Relaxed structures from a DFT study of the C54 TiSi2(001) / 7 atomic planes of N-terminated rock-salt TaN(111) / C54 TiSi2(001) junction

They can include metastable forms and reference structures, such as a clean host or a free molecule. Learned potentials proposed many of the starting structures, and made any amorphous part.

The stack (N28Si60Ta21Ti30), relaxed in r2SCAN under constraints:
139
Lattice="8.2271 0 0 -4.1135 7.1532 0 0 0 42" pbc="T T F"
Si 1.542 1.073 5.32
Ti 4.319 1.073 5.32
Si 7.096 1.073 5.32
Ti 0.206 3.457 5.32
Si 2.983 3.457 5.32
Si 5.656 3.457 5.32
Si -1.131 5.842 5.32
Si 1.542 5.842 5.32
Ti 4.319 5.842 5.32
Si 0.926 2.265 7.452
Si 3.599 2.265 7.452
Ti 6.376 2.265 7.452
Si -0.515 4.65 7.452
Ti 2.262 4.65 7.452
Si 5.039 4.65 7.452
Ti -1.851 7.034 7.452
Si 0.926 7.034 7.452
Si 3.599 7.034 7.452
Ti 0.211 1.075 9.587
Si 2.988 1.077 9.601
Si 5.658 1.075 9.589
Si 1.547 3.449 9.605
Si -1.135 3.462 9.596
Ti 4.321 3.451 9.599
Ti 0.205 5.841 9.595
Si 2.995 5.827 9.595
Si -2.582 5.86 9.623
Si 5.025 2.218 11.727
Si -0.481 2.296 11.704
Si 0.859 4.595 11.702
Si 3.624 4.652 11.733
Si -0.481 7.085 11.725
Ti 2.309 7.063 11.706
Ti 2.243 2.226 11.782
Ti -1.876 4.636 11.754
Si -3.186 7.05 11.761
Si 1.497 5.791 13.649
Si -1.242 6.032 13.744
Si 7.255 1.225 13.772
Si 5.675 3.248 13.818
Si 3.127 3.41 13.779
Ti 4.229 5.906 13.929
Ti 0.221 3.582 14.023
Ti 4.393 0.915 14.156
Si 1.484 0.999 14.273
Ta 2.417 4.62 15.811
N 0.522 4.077 16.011
N 4.361 0.179 16.08
N 1.47 1.163 16.11
N 3.32 6.374 16.061
N -2.116 5.246 16.233
N 6.739 2.132 16.338
N 3.656 3.157 16.289
Ta 5.462 3.505 16.974
Ta -3.257 6.602 17.094
Ta 6.043 0.397 17.309
Ta 0.21 2.469 17.291
Ta -0.225 5.595 17.278
Ta 3.226 1.491 17.367
N 1.534 5.636 18.388
N -0.238 0.696 18.535
N 5.145 1.947 18.505
N -0.949 3.904 18.513
N -1.577 6.911 18.543
N 1.948 2.749 18.564
N 4.493 4.847 18.581
Ta 4.484 0.091 19.562
Ta 3.779 3.115 19.65
Ta 3.075 6.176 19.643
Ta 6.927 2.195 19.846
Ta 0.88 4.089 19.789
Ta -1.972 5.244 19.859
Ta 1.417 1.107 19.961
N 5.519 3.506 20.917
N -0.136 5.578 20.942
N 6.141 0.499 20.989
N 3.365 1.436 20.974
N 2.726 4.455 20.978
N -3.355 6.401 20.995
N 0.197 2.657 21.221
Ta -0.129 0.765 22.232
Ta 2.041 2.776 22.222
Ta 1.564 5.84 22.243
Ta -1.442 6.837 22.151
Ta 5.036 1.704 22.444
Ta 4.574 4.825 22.494
N -1.867 5.165 23.233
N 3.284 6.193 23.156
N 3.913 3.1 23.269
N 4.428 0.006 23.423
N 1.523 0.996 23.437
N 6.685 1.946 23.475
N 1.267 4.255 23.528
Ta -0.632 3.702 23.719
Si 4.409 0.168 25.263
Ti 1.5 0.261 25.373
Ti 1.557 4.743 25.515
Ti 5.776 2.417 25.602
Si -1.359 4.913 25.744
Si 4.329 5.082 25.721
Si 3.022 2.286 25.796
Si 2.747 7.1 25.766
Si 0.277 2.532 25.882
Ti -0.467 6.097 27.745
Si 2.253 1.237 27.808
Ti -0.533 1.262 27.827
Si 4.963 1.273 27.77
Si -1.846 3.674 27.797
Si 0.915 3.728 27.83
Ti 3.652 3.689 27.78
Si 2.255 6.028 27.83
Si -3.246 6.108 27.807
Si 0.233 0.097 29.944
Si 2.904 0.094 29.93
Ti 5.68 0.096 29.946
Si -1.219 2.499 29.938
Ti 1.572 2.484 29.938
Si 4.359 2.464 29.91
Ti -2.544 4.874 29.933
Si 0.23 4.877 29.927
Si 2.912 4.863 29.937
Si 0.851 1.291 32.08
Ti 3.628 1.291 32.08
Si 6.405 1.291 32.08
Ti -0.485 3.676 32.08
Si 2.292 3.676 32.08
Si 4.965 3.676 32.08
Si -1.822 6.06 32.08
Si 0.851 6.06 32.08
Ti 3.628 6.06 32.08
Ti 1.572 0.099 34.211
Si 4.349 0.099 34.211
Si 7.022 0.099 34.211
Si 0.235 2.483 34.211
Si 2.908 2.483 34.211
Ti 5.685 2.483 34.211
Si -1.206 4.868 34.211
Ti 1.571 4.868 34.211
Si 4.348 4.868 34.211

The stack (N28Si60Ta21Ti30), relaxed in r2SCAN under constraints:
139
Lattice="8.2271 0 0 -4.1135 7.1532 0 0 0 42" pbc="T T F"
Si 1.954 0.835 5.189
Ti 4.731 0.835 5.189
Si 7.508 0.835 5.189
Ti 0.617 3.219 5.189
Si 3.394 3.219 5.189
Si 6.067 3.219 5.189
Si -0.719 5.603 5.189
Si 1.954 5.603 5.189
Ti 4.731 5.603 5.189
Si 1.337 2.027 7.321
Si 4.01 2.027 7.321
Ti 6.787 2.027 7.321
Si -0.103 4.411 7.321
Ti 2.674 4.411 7.321
Si 5.451 4.411 7.321
Ti -1.44 6.796 7.321
Si 1.337 6.796 7.321
Si 4.01 6.796 7.321
Si 3.416 0.822 9.438
Si 1.935 3.233 9.439
Ti 0.621 0.834 9.486
Si 6.055 0.837 9.476
Si -0.715 3.212 9.478
Ti 4.73 3.215 9.472
Si -2.161 5.608 9.478
Ti 0.618 5.606 9.466
Si 3.391 5.615 9.459
Ti 2.632 1.992 11.51
Si -0.096 2.038 11.646
Si 5.44 2.022 11.629
Ti -1.424 4.414 11.616
Si 1.332 4.406 11.601
Si 4.08 4.494 11.569
Si -0.065 6.812 11.61
Ti 2.686 6.803 11.632
Si -2.807 6.769 11.654
Si 3.439 3.182 13.438
Si 2.046 0.758 13.672
Si 6.106 3.134 13.716
Si 1.821 5.579 13.674
Si -0.676 5.741 13.701
Si 7.515 0.916 13.759
Ti 0.738 3.19 13.85
Ti 4.699 0.921 13.966
Ti 4.677 5.528 13.962
Ta 3.233 3.186 15.811
Ta 0.715 0.972 15.861
N 1.254 2.915 16.044
N 3.889 4.989 16.216
N 4.384 1.612 16.273
N 7.14 0.63 16.542
N -2.093 6.762 16.523
N -1.544 3.718 16.559
N 0.797 5.793 16.67
Ta 3.747 0.102 17.349
Ta 0.18 4.06 17.432
Ta -2.731 5.134 17.521
Ta 2.665 6.116 17.541
Ta 6.177 2.047 17.678
N -0.232 2.392 18.745
N 5.44 0.305 18.791
N 4.922 3.395 18.787
N 2.004 4.402 18.869
N -0.905 5.348 18.856
N 4.26 6.345 18.884
N 2.684 1.193 18.954
Ta -2.203 6.743 19.863
Ta 7.29 0.789 20.058
Ta 1.365 2.742 20.063
Ta 3.777 4.504 20.118
Ta 0.915 5.858 20.149
Ta 4.384 1.667 20.174
Ta -1.519 3.558 20.168
N 0.861 0.876 21.209
N 0.257 4.122 21.202
N 2.659 6.108 21.24
N -2.673 5.083 21.281
N -0.504 7.062 21.293
N 3.018 3.012 21.39
N 6.367 1.981 21.538
Ta 5.485 0.285 22.5
Ta 4.916 3.264 22.473
Ta 2.635 1.332 22.601
Ta -0.93 5.301 22.585
Ta 4.245 6.361 22.595
N 3.889 4.708 23.568
N 0.719 5.758 23.559
N 1.326 2.455 23.658
N -2.149 6.744 23.665
N 4.271 1.671 23.775
N -1.568 3.85 23.756
Ta 1.984 4.31 23.763
N 7.142 0.198 23.871
Ta -0.596 2.14 24.034
Si -2.007 6.871 25.494
Ti 3.525 1.973 25.809
Ti -0.793 4.339 25.904
Ti 3.249 6.881 25.88
Si 0.783 1.863 26.136
Si 6.181 2.088 26.206
Si 4.696 4.227 26.154
Si 1.956 4.438 26.195
Si 0.403 6.647 26.163
Si -0.035 0.788 28.149
Si 2.701 0.791 28.137
Ti -2.771 5.611 28.071
Ti 5.428 0.778 28.18
Si 4.058 3.149 28.213
Si -1.393 3.219 28.193
Ti 1.328 3.171 28.231
Si -0.035 5.537 28.213
Si 2.68 5.612 28.19
Ti -0.715 1.997 30.31
Si 2.073 1.965 30.315
Si 4.722 2 30.316
Si -2.082 4.396 30.289
Si 0.593 4.38 30.341
Ti 3.374 4.384 30.315
Si -3.508 6.758 30.288
Ti -0.731 6.766 30.325
Si 2.054 6.769 30.327
Ti 1.326 0.806 32.462
Si 4.103 0.806 32.462
Si 6.776 0.806 32.462
Si -0.011 3.19 32.462
Si 2.662 3.19 32.462
Ti 5.439 3.19 32.462
Si -1.451 5.575 32.462
Ti 1.326 5.575 32.462
Si 4.103 5.575 32.462
Si 0.605 1.998 34.593
Ti 3.382 1.998 34.593
Si 6.16 1.998 34.593
Ti -0.731 4.382 34.593
Si 2.046 4.382 34.593
Si 4.719 4.382 34.593
Si -2.068 6.767 34.593
Si 0.605 6.767 34.593
Ti 3.382 6.767 34.593

The stack (N28Si60Ta21Ti30), relaxed in r2SCAN under constraints:
139
Lattice="8.2271 0 0 -4.1135 7.1532 0 0 0 42" pbc="T T F"
Ti 0.343 0.835 4.975
Si 3.12 0.835 4.975
Si 5.793 0.835 4.975
Si -0.994 3.219 4.975
Si 1.679 3.219 4.975
Ti 4.456 3.219 4.975
Si -2.434 5.603 4.975
Ti 0.343 5.603 4.975
Si 3.12 5.603 4.975
Si -0.377 2.027 7.106
Ti 2.4 2.027 7.106
Si 5.177 2.027 7.106
Ti -1.714 4.411 7.106
Si 1.063 4.411 7.106
Si 3.736 4.411 7.106
Si -3.05 6.796 7.106
Si -0.377 6.796 7.106
Ti 2.4 6.796 7.106
Ti 4.452 0.85 9.246
Si 5.775 3.222 9.244
Si -0.989 5.603 9.242
Si 1.671 5.606 9.248
Ti 4.459 5.597 9.249
Si 1.666 0.835 9.259
Si 7.257 0.82 9.253
Ti 0.349 3.21 9.257
Si 3.137 3.22 9.269
Si 1.095 6.823 11.346
Si 1.073 2.023 11.432
Si 3.73 2.025 11.442
Ti 6.524 2.045 11.356
Si -0.376 4.419 11.354
Ti 2.383 4.408 11.39
Si 5.153 4.386 11.415
Ti -1.708 6.795 11.372
Si 3.729 6.775 11.41
Ti 0.385 5.611 13.432
Si 5.992 0.883 13.472
Si -1.04 3.265 13.526
Si -2.543 5.607 13.469
Si 3.193 0.718 13.56
Ti 0.383 0.793 13.571
Si 1.678 3.234 13.62
Ti 4.455 3.181 13.643
Si 3.087 5.531 13.611
Ta 4.919 0.22 15.65
Ta -1.411 5.345 15.736
Ta 2.158 1.484 15.798
Ta -0.946 2.267 15.877
Ta 1.643 4.533 15.928
N 0.343 0.833 16.258
N 5.496 2.001 16.615
N -0.203 3.961 16.551
N -0.973 7.113 16.576
N 2.143 6.267 16.665
N 2.718 3.103 16.788
N 5.026 5.137 16.768
Ta 4.541 3.346 17.625
Ta 3.903 6.435 17.726
N 3.356 4.847 19.016
N 3.882 1.886 19.074
N 6.015 3.764 19.121
N 0.288 5.84 19.1
N 0.78 2.712 19.226
N -2.892 6.893 19.172
N 6.839 0.673 19.252
Ta 3.09 0.007 19.846
Ta 2.483 3.144 19.941
Ta -0.42 4.131 19.963
Ta 1.846 6.319 20.264
Ta 5.545 2.11 20.389
Ta 4.974 5.133 20.526
Ta 0.177 1.067 20.62
N -1.466 5.57 21.073
N 2.172 1.406 21.225
N 4.772 0.353 21.304
N -0.963 2.545 21.261
N 1.601 4.492 21.268
N 4.213 3.382 21.43
N 3.628 6.459 21.414
Ta 3.641 1.702 22.687
Ta 3.057 4.683 22.724
N 4.98 5.123 23.378
N 0.196 1.086 23.641
N 5.427 1.978 23.656
N 2.507 3.041 23.743
N -0.429 4.299 23.846
N 3.017 0.253 24.215
N 2.313 5.939 24.239
Ta 5.914 3.737 24.384
Ta 0.711 2.805 24.489
Ta 0.297 5.991 24.486
Ta -2.94 6.725 24.494
Ta 6.687 0.835 24.652
Ti 2.835 5.318 26.406
Ti 2.921 0.481 26.634
Si -2.527 5.114 26.646
Si 0.173 0.529 26.725
Si 4.313 2.905 26.662
Si 1.671 2.813 26.836
Si 5.524 0.493 26.879
Ti -1.18 2.768 26.871
Si 0.144 5.227 26.864
Si 2.23 4.095 28.839
Si -1.932 6.416 28.836
Si 3.624 6.389 28.806
Ti 0.848 1.641 28.915
Si 3.641 1.68 28.862
Si -0.477 4.014 28.946
Ti 4.993 4.034 28.895
Si 6.284 1.629 28.958
Ti 0.849 6.413 28.963
Si 1.592 0.445 31.02
Ti 7.034 0.433 31.035
Si 4.22 0.481 31.043
Si 5.692 2.843 31.046
Ti 2.905 2.851 31.025
Ti -1.204 5.235 31.026
Si 1.601 5.218 31.049
Si 4.227 5.223 31.012
Si 0.137 2.834 31.051
Si -0.48 1.646 33.18
Si 2.193 1.646 33.18
Ti 4.97 1.646 33.18
Si -1.92 4.03 33.18
Ti 0.857 4.03 33.18
Si 3.634 4.03 33.18
Ti -3.257 6.415 33.18
Si -0.48 6.415 33.18
Si 2.193 6.415 33.18
Si 0.137 0.454 35.311
Ti 2.914 0.454 35.311
Si 5.691 0.454 35.311
Ti -1.2 2.838 35.311
Si 1.577 2.838 35.311
Si 4.25 2.838 35.311
Si -2.536 5.222 35.311
Si 0.137 5.222 35.311
Ti 2.914 5.222 35.311

The stack (N28Si60Ta21Ti30), relaxed in r2SCAN under constraints:
139
Lattice="8.2271 0 0 -4.1135 7.1532 0 0 0 42" pbc="T T F"
Ti -0.48 1.788 4.896
Si 2.297 1.788 4.896
Si 4.97 1.788 4.896
Si -1.816 4.173 4.896
Si 0.857 4.173 4.896
Ti 3.634 4.173 4.896
Si -3.257 6.557 4.896
Ti -0.48 6.557 4.896
Si 2.297 6.557 4.896
Si 0.24 0.596 7.027
Si 2.913 0.596 7.027
Ti 5.69 0.596 7.027
Si -1.2 2.981 7.027
Ti 1.577 2.981 7.027
Si 4.354 2.981 7.027
Ti -2.537 5.365 7.027
Si 0.24 5.365 7.027
Si 2.913 5.365 7.027
Si 0.837 1.792 9.172
Ti 3.639 1.785 9.163
Si 6.43 1.783 9.187
Ti -0.469 4.156 9.186
Si 2.3 4.189 9.155
Si 4.968 4.166 9.166
Si -1.797 6.544 9.163
Si 0.841 6.568 9.188
Ti 3.63 6.571 9.175
Ti 1.573 0.577 11.266
Si 4.368 0.635 11.33
Si 2.906 3.001 11.25
Ti 5.675 2.971 11.31
Si -1.196 5.355 11.311
Ti 1.565 5.35 11.308
Si 4.345 5.369 11.263
Si 7.026 0.605 11.376
Si 0.229 2.927 11.381
Si 2.254 1.877 13.311
Si -1.791 4.101 13.408
Ti 3.606 4.226 13.377
Si -3.089 6.386 13.39
Si 2.26 6.513 13.414
Si 0.874 4.174 13.511
Ti -0.464 6.632 13.46
Si 4.937 1.953 13.584
Ti -0.454 1.672 13.711
N -0.214 1.012 15.639
Ta 1.803 1.001 15.584
Ta 3.78 6.138 15.636
N -0.616 6.932 15.59
Ta 5.42 0.426 15.652
Ta -1.659 5.199 15.67
Ta 4.235 3.118 16.016
Ta 1.291 4.219 16.085
N 2.376 2.656 16.574
N 1.995 5.949 16.604
N 4.855 4.818 16.662
N -0.508 4.042 16.766
N 5.5 1.951 16.872
Ta -1.314 2.735 18.286
N 6.47 1.123 19.414
N 0.398 2.987 19.351
N 5.966 3.907 19.416
N 0.013 6.077 19.385
N 3.612 2.05 19.541
N 2.98 5.068 19.474
N -2.929 7.086 19.462
Ta 2.91 0.315 20.207
Ta 1.794 6.455 20.174
Ta 2.509 3.297 20.504
Ta 4.611 5.525 20.546
Ta -0.509 4.437 20.606
Ta 0.063 1.356 20.762
Ta 5.319 2.359 20.89
N 1.801 1.713 21.511
N 3.512 6.784 21.493
N 4.756 0.561 21.642
N 4.127 3.752 21.579
N 1.098 4.928 21.632
N -1.573 5.847 21.646
N -1.122 2.734 21.67
Ta 0.063 6.295 22.861
N 1.787 6.401 24.1
N 3.147 0.432 24.156
N -0.616 4.598 24.244
N 5.46 2.381 24.346
N 2.324 3.33 24.313
N 4.762 5.56 24.254
Ta 2.961 5.073 24.938
Ta 1.471 0.012 25.006
Ta 6.348 0.818 25.148
N 0.038 1.389 25.108
Ta 0.523 3.332 25.115
Ta -2.346 4.176 25.143
Ta 3.664 2.108 25.213
Si -2.689 6.127 27.346
Ti 0.04 6.179 27.259
Si 2.812 6.196 27.307
Si 2.709 1.32 27.424
Ti 0.042 1.408 27.359
Si 5.362 1.455 27.405
Si -1.224 3.748 27.426
Si 1.494 3.878 27.381
Ti 4.16 3.796 27.512
Ti 2.098 0.193 29.545
Si 4.883 0.193 29.493
Si 7.551 0.223 29.506
Si 0.76 2.612 29.522
Ti 6.203 2.597 29.542
Si -0.659 4.991 29.49
Ti 2.126 4.991 29.515
Si 3.418 2.565 29.57
Si 4.893 4.984 29.568
Si 1.365 1.416 31.656
Ti 4.165 1.388 31.669
Si 6.947 1.405 31.659
Ti 0.043 3.796 31.663
Si 2.837 3.786 31.666
Si 5.488 3.788 31.674
Si -1.266 6.169 31.667
Si 1.371 6.165 31.654
Ti 4.161 6.181 31.666
Si 0.765 0.212 33.809
Si 3.438 0.212 33.809
Ti 6.215 0.212 33.809
Si -0.675 2.596 33.809
Ti 2.102 2.596 33.809
Si 4.879 2.596 33.809
Ti -2.012 4.981 33.809
Si 0.765 4.981 33.809
Si 3.438 4.981 33.809
Ti 0.045 1.404 35.94
Si 2.822 1.404 35.94
Si 5.495 1.404 35.94
Si -1.292 3.789 35.94
Si 1.381 3.789 35.94
Ti 4.158 3.789 35.94
Si -2.732 6.173 35.94
Ti 0.045 6.173 35.94
Si 2.822 6.173 35.94

The stack (N28Si60Ta21Ti30), relaxed in r2SCAN under constraints:
139
Lattice="8.2271 0 0 -4.1135 7.1532 0 0 0 42" pbc="T T F"
Ti 2.057 1.192 5.525
Si 4.834 1.192 5.525
Si 7.507 1.192 5.525
Ti -2.057 3.577 5.525
Si 0.72 3.577 5.525
Si 3.393 3.577 5.525
Si -3.393 5.961 5.525
Si -0.72 5.961 5.525
Ti 2.057 5.961 5.525
Ti 0 0 7.656
Si 2.777 0 7.656
Si 5.45 0 7.656
Si -1.336 2.384 7.656
Si 1.336 2.384 7.656
Ti 4.114 2.384 7.656
Ti 0 4.769 7.656
Si 2.777 4.769 7.656
Si 5.45 4.769 7.656
Si 0.73 1.182 9.778
Si 3.383 1.196 9.803
Ti 6.173 1.19 9.819
Si -0.74 3.589 9.779
Ti 2.049 3.579 9.807
Si 4.836 3.569 9.815
Ti -2.057 5.964 9.796
Si 0.724 5.966 9.8
Si 3.387 5.963 9.813
Si 1.361 0.007 11.931
Ti -0.028 2.361 11.868
Si 2.752 2.377 11.934
Si -1.344 4.763 11.927
Si 1.379 4.821 11.944
Ti 4.117 0.006 11.958
Si 5.476 2.395 11.978
Ti 4.124 4.768 11.956
Si 2.729 7.111 11.983
Si 0.768 3.536 13.87
Si 7.588 1.077 13.987
Si 3.395 3.461 14.015
Si -0.831 5.931 14
Si -3.335 6.086 14.026
Si 4.814 1.287 14.077
Ti 2.025 1.254 14.203
Ti -1.902 3.546 14.191
Ti 1.939 5.907 14.343
Ta 6.28 1.408 16.167
N -1.498 3.353 16.306
Ta 0.497 3.831 16.389
N 1.373 5.646 16.473
N 1.69 2.292 16.798
N 7.687 0.214 16.876
N 4.482 1.225 16.875
N 4.05 4.311 16.894
N -1.828 6.439 16.899
Ta 1.113 0.658 17.763
Ta 3.561 2.658 17.773
Ta 2.931 5.685 17.825
Ta -2.243 4.668 17.867
Ta -0.073 6.572 17.899
N -0.148 4.399 18.376
N 4.691 6.011 19.129
N 2.948 0.917 19.174
N 5.22 2.97 19.169
N 2.472 3.94 19.218
N 1.798 6.949 19.165
N 0.116 1.793 19.323
Ta -1.119 3.334 20.085
Ta 0.981 5.175 20.145
Ta -1.682 6.219 20.27
Ta 4.863 1.09 20.372
Ta 7.636 0.172 20.479
Ta 1.774 2.28 20.521
Ta 4.162 4.411 20.536
N 1.36 0.499 21.605
N 6.412 1.741 21.57
N 3.652 2.552 21.615
N 0.633 3.608 21.639
N 2.733 5.467 21.612
N 0.013 6.701 21.593
N -2.308 4.5 21.679
Ta -0.576 4.963 22.719
Ta -0.1 1.84 22.762
Ta 4.679 6.076 22.79
Ta 1.875 6.971 22.752
Ta 2.883 1.054 23.048
Ta 2.437 3.854 23.107
Ta 5.065 2.996 23.193
N 4.781 1.086 23.801
N -1.671 6.293 23.908
N -1.169 3.391 23.999
N 7.646 0.266 24.106
N 1.495 2.148 24.12
N 1.184 5.302 24.07
N 4.142 4.668 24.218
Ti 0.634 3.531 25.472
Si 3.523 3.646 25.63
Si -1.137 6.376 25.633
Si 7.343 1.09 25.748
Si 6.277 3.264 25.696
Si 1.262 6.017 25.746
Ti 4.574 6.085 25.714
Si 1.817 1.288 25.813
Ti 4.597 1.301 25.797
Ti -1.584 4.845 27.715
Ti 6.601 0.011 27.835
Si -0.237 2.46 27.838
Si 1.241 4.759 27.827
Si 3.835 4.844 27.816
Si 1.188 0.065 27.925
Si 3.852 0.086 27.949
Si 5.331 2.444 27.938
Ti 2.557 2.475 27.857
Si -0.849 3.651 29.943
Ti 0.473 1.265 30.008
Si 3.24 1.263 30.003
Si 5.946 1.254 29.994
Si 1.792 3.624 30.004
Ti 4.588 3.655 29.989
Si -2.289 6.003 29.969
Ti 0.497 5.998 29.996
Si 3.278 6.021 29.989
Ti 2.537 0.062 32.137
Si 5.315 0.062 32.137
Si 7.987 0.062 32.137
Si 1.201 2.446 32.137
Si 3.874 2.446 32.137
Ti 6.651 2.446 32.137
Si -0.24 4.831 32.137
Ti 2.538 4.831 32.137
Si 5.314 4.831 32.137
Si 1.817 1.254 34.269
Ti 4.594 1.254 34.269
Si 7.371 1.254 34.269
Ti 0.481 3.639 34.269
Si 3.258 3.639 34.269
Si 5.931 3.639 34.269
Si -0.856 6.023 34.269
Si 1.817 6.023 34.269
Ti 4.594 6.023 34.269

The stack (N28Si60Ta21Ti30), relaxed in r2SCAN under constraints:
139
Lattice="8.2271 0 0 -4.1135 7.1532 0 0 0 42" pbc="T T F"
Ti 2.057 1.192 6.5
Si 4.834 1.192 6.5
Si 7.507 1.192 6.5
Ti -2.057 3.577 6.5
Si 0.72 3.577 6.5
Si 3.393 3.577 6.5
Si -3.393 5.961 6.5
Si -0.72 5.961 6.5
Ti 2.057 5.961 6.5
Ti 0 0 8.631
Si 2.777 0 8.631
Si 5.45 0 8.631
Si -1.336 2.384 8.631
Si 1.336 2.384 8.631
Ti 4.114 2.384 8.631
Ti 0 4.769 8.631
Si 2.777 4.769 8.631
Si 5.45 4.769 8.631
Si 0.712 1.213 10.8
Si 3.37 1.195 10.781
Ti 6.152 1.218 10.772
Si -0.731 3.566 10.826
Ti 2.063 3.56 10.78
Si 4.858 3.591 10.765
Ti -2.05 5.951 10.761
Si 0.702 5.963 10.773
Si 3.412 5.951 10.763
Si 1.348 0.001 12.844
Si 1.317 4.77 12.826
Si 2.798 7.13 12.811
Ti 4.158 0.048 12.94
Si 5.407 2.453 12.944
Ti 4.093 4.741 12.911
Si -1.341 4.759 12.933
Si 2.81 2.37 12.957
Ti 0.004 2.372 13.051
Si 5.374 1.189 15.025
Si -3.388 5.928 14.954
Ti 2.064 5.913 14.957
Si -0.691 6.13 15.039
Si -0.45 0.838 15.128
Ti 2.066 1.13 15.061
Si 3.126 3.563 15.14
Si 0.376 3.954 15.057
Ti 6.017 3.671 15.287
N 2.517 2.523 16.558
N 5.139 5.082 16.632
N 5.45 1.883 16.706
N -0.422 3.811 16.749
N -0.991 6.937 16.703
N 0.098 0.926 16.852
N 1.88 6.167 16.929
Ta 1.606 4.254 17.517
Ta 4.209 3.366 17.623
Ta 3.768 6.18 17.762
Ta 4.756 0.189 18.045
Ta 1.952 1.11 17.991
Ta -1.015 2.287 18.01
Ta -1.526 5.311 18.022
N 0.794 2.705 18.997
N 3.8 1.716 19.109
N 0.342 5.507 19.076
N 6.641 0.495 19.192
N 5.913 3.477 19.164
N 2.99 4.627 19.154
N -2.937 6.74 19.217
Ta 4.87 4.943 20.156
Ta 2.439 2.79 20.284
Ta 0.123 1.083 20.447
Ta -0.422 4.001 20.36
Ta -1.017 6.964 20.376
Ta 1.777 6.096 20.538
Ta 5.393 1.761 20.59
N 4.219 3.305 21.614
N 1.42 4.231 21.566
N -1.753 5.317 21.561
N 3.667 6.349 21.601
N 1.976 1.202 21.676
N -1.082 2.329 21.694
N 0.529 7.131 21.84
Ta 6.476 0.573 22.905
Ta 0.683 2.64 22.925
Ta 3.783 1.556 22.986
Ta 6.112 3.662 22.95
Ta 3.075 4.619 23.04
Ta -2.872 6.765 22.996
N 0.126 0.941 23.888
N 2.471 2.998 23.895
N -0.43 4.069 23.876
N 4.868 5.019 23.888
N 2.097 5.949 24.099
N 2.818 0.101 24.2
N 5.478 2.045 24.151
Ta 0.142 5.875 24.349
Ti 6.117 2.319 26.151
Ti 2.257 0.02 26.253
Ti 2.155 4.857 26.296
Si 4.973 4.939 26.409
Si 0.791 2.508 26.534
Si -0.575 4.734 26.491
Si 3.459 7.139 26.524
Si 3.381 2.294 26.57
Si 0.799 7.13 26.594
Ti 4.205 3.612 28.542
Ti 0.103 1.207 28.611
Si 2.848 1.165 28.623
Si 5.558 1.237 28.58
Si -1.27 3.55 28.558
Si 1.431 3.611 28.596
Si -2.656 5.995 28.565
Si 2.864 5.973 28.586
Ti 0.082 5.953 28.674
Ti 6.253 0.009 30.731
Si -0.648 2.405 30.731
Ti 2.136 2.394 30.74
Si 4.919 2.405 30.717
Ti -1.963 4.777 30.726
Si 3.477 4.778 30.719
Si -3.298 7.144 30.734
Si 3.473 0.015 30.759
Si 0.824 4.762 30.758
Si 1.42 1.203 32.881
Ti 4.197 1.203 32.881
Si 6.975 1.203 32.881
Ti 0.084 3.587 32.881
Si 2.861 3.587 32.881
Si 5.534 3.587 32.881
Si -1.253 5.972 32.881
Si 1.42 5.972 32.881
Ti 4.198 5.972 32.881
Ti 2.14 0.011 35.013
Si 4.917 0.011 35.013
Si 7.59 0.011 35.013
Si 0.804 2.395 35.013
Si 3.477 2.395 35.013
Ti 6.254 2.395 35.013
Si -0.636 4.78 35.013
Ti 2.141 4.78 35.013
Si 4.918 4.78 35.013
